Computed values

compound, system, method, remark, maximum cross-section σ_max of the 1st of 4 O K-edge absorption peaks [Mb], O K-edge absorption cross section at the 2nd of 4 peaks [Mb], O K-edge XANES intensity at the top of peak 3 of 4 (as a cross section) [Mb], O K-edge absorption cross section at the 4th of 4 peaks [Mb]
"InGaZnO4 (amorphous, quench rate = 270 K/ps)", "O atom (neighbours Ga at 1.92 Å (which has 5 O), Zn at 1.98 Å (5 O), In at 2.08 Å (6 O)), defect-free, quenched sample 8, 1 eV broadening, energy scale calibrated to ZnO's measured peak", r2SCAN with half a core hole, not checked against measurements; a learned potential made the glass, 0.84, 0.92, 0.99, 0.85